First-principles data

| Compound | Symmetry | Theory | Mean distance from In to its 2 nearest neighbours [Å] | Mean distance from Ga to its 2 nearest neighbours [Å] |
|---|---|---|---|---|
| In2Ga2N3As | Cm, monoclinic | DFT-PBEsol | 2.172 | 2.015 |